DFT results

crystal & symmetry & method & average bond length from Zn to its 4 closest atoms [angstrom] & average bond length from Cd to its 4 closest atoms [angstrom] \\
\hline
Mg2ZnCd3O6 & Cm & GGA-PBE & 2.034 & 2.222 \\